First-principles data

Q: What does DFT (r2SCAN) give for orthorhombic Zr3Ti3Au2 (Pmm2, orthorhombic)?
A: The electrons per atom (filled shells, Zr 4d) is 3.3, the band centre from the Fermi level (filled shells, Zr 4d) is -1.56 eV, the electrons per atom (filled shells, Ti 3d) is 2.9, the band centre from the Fermi level (filled shells, Ti 3d) is -1.04 eV, the electrons per atom (filled shells, Au 5d) is 9.4 and the band centre from the Fermi level (filled shells, Au 5d) is -5.29 eV.

Q: What does DFT (r2SCAN) give for tetragonal HoRhIn5 (P4/mmm, tetragonal)?
A: The electrons per atom (filled shells, Ho 5d) is 2.4, the band centre from the Fermi level (filled shells, Ho 5d) is -2.51 eV, the electrons per atom (filled shells, Rh 4d) is 8.5, the band centre from the Fermi level (filled shells, Rh 4d) is -2.58 eV, the electrons per atom (filled shells, In 5s) is 1.1 and the band centre from the Fermi level (filled shells, In 5s) is -5.99 eV.

Q: What does DFT (r2SCAN) give for orthorhombic Ca5Pd6In (Immm, orthorhombic)?
A: The electrons per atom (filled shells, Pd 4d) is 9.6, the band centre from the Fermi level (filled shells, Pd 4d) is -2.83 eV, the electrons per atom (filled shells, In 5s) is 1.3, the band centre from the Fermi level (filled shells, In 5s) is -5.98 eV, the electrons per atom (filled shells, In 5p) is 2.4 and the band centre from the Fermi level (filled shells, In 5p) is -2.84 eV.

Q: What does r2SCAN+U give for YCrWO6 (Pna21)?
A: The electrons per atom (filled shells, O 2p) is 4.9 and the band centre from the valence band top (filled shells, O 2p) is -3.33 eV.

Task: estimate the DFT (r2SCAN) result for hexagonal CaMg3Ag2 (P6/mmm, hexagonal).
Answer: electrons per atom (filled shells, Ag 4d) 9.9 and band centre from the Fermi level (filled shells, Ag 4d) -5.20 eV

Task: estimate the DFT (r2SCAN) result for SrMgPd (P-62m).
Answer: electrons per atom (filled shells, Pd 4d) 9.7 and band centre from the Fermi level (filled shells, Pd 4d) -2.88 eV

Task: estimate the DFT (r2SCAN) result for Ni2GeSi (Pmn21).
Answer: electrons per atom (filled shells, Si 3p) 2.8 and band centre from the Fermi level (filled shells, Si 3p) -4.55 eV

Task: estimate the DFT (r2SCAN) result for tetragonal TaFeNi2 (P4/mmm, tetragonal).
Answer: electrons per atom (filled shells, Ta 5d) 4.1, band centre from the Fermi level (filled shells, Ta 5d) -3.63 eV, electrons per atom (filled shells, Fe 3d) 6.9, band centre from the Fermi level (filled shells, Fe 3d) -2.64 eV, electrons per atom (filled shells, Ni 3d) 8.8 and band centre from the Fermi level (filled shells, Ni 3d) -2.65 eV

Q: What does r2SCAN+U give for BaFe(PO4)F2 (P21/c)?
A: The electrons per atom (filled shells, O 2p) is 5.1, the band centre from the valence band top (filled shells, O 2p) is -2.60 eV, the electrons per atom (filled shells, F 2p) is 5.7 and the band centre from the valence band top (filled shells, F 2p) is -3.70 eV.

Task: estimate the DFT (r2SCAN) result for orthorhombic Ce3YN4 (Cmmm, orthorhombic).
Answer: electrons per atom (filled shells, N 2p) 4.0 and band centre from the Fermi level (filled shells, N 2p) -2.94 eV

Task: estimate the r2SCAN+rVV10 result for monoclinic NaPu5Br12 (C2/m, monoclinic).
Answer: electrons per atom (filled shells, Pu 6d) 1.3, electrons per atom (filled shells, Pu 5f) 5.8, band centre from the Fermi level (filled shells, Pu 5f) -0.65 eV, electrons per atom (filled shells, Br 4p) 5.3 and band centre from the Fermi level (filled shells, Br 4p) -5.15 eV

Q: What does DFT (r2SCAN) give for Y5Al2Bi (I4/mcm)?
A: The electrons per atom (filled shells, Bi 6p) is 3.8 and the band centre from the Fermi level (filled shells, Bi 6p) is -3.11 eV.

Q: What does r2SCAN+rVV10 give for orthorhombic Cs5Au2OI (Immm, orthorhombic)?
A: The electrons per atom (filled shells, Cs 5p) is 6.0, the band centre from the valence band top (filled shells, Cs 5p) is -9.47 eV, the electrons per atom (filled shells, Au 5d) is 10, the band centre from the valence band top (filled shells, Au 5d) is -3.33 eV, the electrons per atom (filled shells, O 2p) is 5.4 and the band centre from the valence band top (filled shells, O 2p) is -0.78 eV.

Task: estimate the DFT (r2SCAN) result for orthorhombic Mg3Zr5 (Pmm2, orthorhombic).
Answer: electrons per atom (filled shells, Zr 4d) 3.2 and band centre from the Fermi level (filled shells, Zr 4d) -1.42 eV

Q: What does DFT (r2SCAN) give for orthorhombic La2Pd2Sn (Immm, orthorhombic)?
A: The electrons per atom (filled shells, Sn 5s) is 1.3, the band centre from the Fermi level (filled shells, Sn 5s) is -7.54 eV, the electrons per atom (filled shells, Sn 5p) is 2.9 and the band centre from the Fermi level (filled shells, Sn 5p) is -2.21 eV.

Q: What does DFT (r2SCAN) give for cubic TiPdZn2 (F-43m, cubic)?
A: The electrons per atom (filled shells, Ti 3d) is 3.2, the band centre from the Fermi level (filled shells, Ti 3d) is -1.67 eV, the electrons per atom (filled shells, Pd 4d) is 9.3, the band centre from the Fermi level (filled shells, Pd 4d) is -3.66 eV, the electrons per atom (filled shells, Zn 3d) is 10 and the band centre from the Fermi level (filled shells, Zn 3d) is -7.43 eV.